DFT results

| compound | symmetry | method | remark | mixing energy relative to Y3MoO6 and La3MoO6 in the R-3 structure [meV atom⁻¹] |
|---|---|---|---|---|
| La5YMo2O12 | P1, triclinic | WC | not the ground state; doubtful: it includes the strain energy of another functional's geometry | 5.873 |
| LaY5Mo2O12 | P1, triclinic | WC | doubtful: it includes the strain energy of another functional's geometry | 6.369 |